Simulation summary

With r²SCAN+rVV10, we obtain for a short-circuited RuO2(100)/Hf0.5Zr0.5O2(001)/RuO2(100) capacitor with a polar Pca2_1 film and O-terminated electrodes (8 cation planes thick, ordered alloy, rutile RuO2 strained to fit the film, abrupt single-domain model, polarization counted from cubic fluorite, with 1 O added for each outermost cation at its top interface, polarized toward the top interface, at the interface that the polarization points away from) (remark: not checked against measurements) a surface density of contacts between the film's Hf and the electrode's Ru of 7.6 per nm², a minimum d(Hf–Ru) across the interface (film Hf, electrode Ru) of 3.01 Å and an interatomic distance averaged over Hf(film)···Ru(electrode) contacts of 3.42 Å.